Simulation summary

At the MACE-MPA-0 (machine-learned potential) level, zirconium molybdenum niobium nitride (ZrMoNbN$_3$) in #156 shows a volume of 11 Å³/atom.
At the PBEsol level, Ga$_5$AlP$_4$As$_2$ in #156 shows an energy of formation of -0.2 eV/atom.
According to LDA, MgHfFe$_4$ intermetallic in #216 has a density of states within about 0.2 eV of the Fermi level of 0.881 states/eV per atom, a spin polarisation near the Fermi level of 13.44 % and a largest spin moment on one atom of 1.557 μB.
At the PBEsol level, TiNb$_2$Mo$_5$ intermetallic in #139 shows a density of states within about 0.2 eV of the Fermi level of 0.740 states/eV per atom, a shear modulus (Hill average) of 89.73 GPa, a Young's modulus (Hill average) of 238.8 GPa, an elastic constant C11 of 406.2 GPa, an elastic constant C12 of 151.0 GPa and an elastic constant C13 of 148.6 GPa.